Al2PSb in P3m1, at 0.5 GPa / GGA-PBEsol / calculated band gap 0.2 eV